Computed values

Calculations on rock-salt SrO (Fm-3m) with r2SCAN+D3(BJ) yield a calculated band gap of 3.7 eV. As measured, SrO (Fm-3m) has a band gap of 5.7 eV. Calculations on Pb2MgNSb (P4/mmm) with PET-OMat-S (machine-learned potential) yield a bulk elastic modulus of 60 GPa. With HSE, we obtain for Ta2WAl (P4/mmm) an electronic DOS in a window of about ±0.2 eV centered on the Fermi energy of 0.356 states/eV per atom and an average band velocity magnitude at E_F of 4.756 10⁵ m/s. Calculations on Pb2ZnSSe2 (Cmc21) with GGA-PBEsol yield a ΔH_f of -0.5 eV/atom. Calculations on SrLu2HfO6 (R-3) (ε_biax = +2% in the (0001) plane) with r²SCAN yield a calculated band gap of 4.2 eV. With HSE, we obtain for CsRbPdGe2 (P-6m2) a volume per atom of 46 Å3/atom. With GGA-PBEsol, we obtain for ScMnGe (I4/mmm) an electronic DOS in a window of about ±0.2 eV centered on the Fermi energy of 0.889 states/eV per atom, a spin polarization ratio near the Fermi energy of -32.03 %, an arithmetic mean of the Voigt and Reuss shear moduli of 67.41 GPa, a Hill Young's modulus E_H of 169.1 GPa, a maximum local spin moment of 1.887 μB and a relative total energy (P-62m phase taken as zero) of 30.85 meV per atom. With PET-OMAD-S (machine-learned potential), we obtain for La2CuSn6 (Amm2) (ε_biax = +2% in the (001) plane) an E(ε) − E(0) of 6.616 meV per atom and a mean in-plane normal stress in the tension-positive convention of 1.912 GPa. With HSE, we obtain for Nb4MoGe3 (I4/mcm) an electronic DOS in a window of about ±0.4 eV centered on the Fermi energy of 0.461 states/eV per atom. With r²SCAN, we obtain for Y3Sc2In2N7 (I4/mmm) a ΔH_f of -1.4 eV/atom. Calculations on B2Al2NP3 (P3m1) (-1% uniaxial strain along [11-20]) with r²SCAN yield a volume per atom of 13 Å3/atom. Calculations on VPtGa (Cmcm) (ε_[010] = -3%, uniaxial) with GGA-PBEsol yield an electronic DOS in a window of about ±0.4 eV centered on the Fermi energy of 0.898 states/eV per atom, a maximum local spin moment of 1.219 μB and an applied uniaxial stress (σ > 0 for tension) of -7.212 GPa. Calculations on Cu2SiSe3 (Cm) with HSE (remark: doubtful) yield a calculated band gap of 0.6 eV. Calculations on Pb3BiO6 (R-3) with r²SCAN yield a ρ of 9.646 g/cc, a mean distance to the closest neighbouring atom of 2.275 Å, a lattice constant a of 6.072 Å, a unit-cell parameter c of 14.99 Å and a ⟨d⟩ from the Pb site to its 6 NNs of 2.469 Å. Calculations on BaGa2GeO6 (R3) (R3 ordered phase, 33% dissimilar pairs) with GGA-PBEsol yield a total energy minus that of the R-3 configuration in which 67% of pairs are unlike of 76.23 meV per atom. With DD-RSH-CAM, we obtain for Ba2MnB2O6 (C2/m) (magnetic moments reversed on every other (010) plane) a magnetic moment per atom of 0.0 μ_B/atom.